{"compound": "hexagonal Nb1 Zn2", "space_group": "P6/mmm", "method": "HISS+SOC", "remark": "without LO-TO splitting", "highest phonon wavenumber at q = 0 (without LO–TO splitting) [cm^-1]": 266}
{"compound": "tetragonal Ba1 Cd3 Zn1", "space_group": "I4mm", "method": "PET-OMat-S (machine-learned potential)", "remark": "without LO-TO splitting", "highest phonon wavenumber at q = 0 (without LO–TO splitting) [cm^-1]": 125}